Compound  Symmetry  Functional  Formation energy [eV per atom]  expt.
titania  No. 162  DFT-r2SCAN  -3.26  TiO2 (phase not stated): formation enthalpy -918 kJ/mol (298 K)
211 MAX phase AlCZr2  -  DFT-PBEsol  -0.71  -
Be3Ge2SiAs6  Pna21  r2SCAN+rVV10  -0.25  -
AlCrNiO4  No. 74  r2SCAN+U  -2.39  -
AsBaInTe  No. 14  r2SCAN+rVV10  -1.02  -
strontium selenite  No. 62  r2SCAN+rVV10  -2.11  SrSeO3 (phase not stated): formation enthalpy -250.4 kcal/mol (298 K)
ClCu6O8Ta  No. 225  r2SCAN+U+rVV10  -1.31  -
ordered Hg0.8Cd0.2Te0.2Se0.8  No. 119  r2SCAN+rVV10  -0.31  -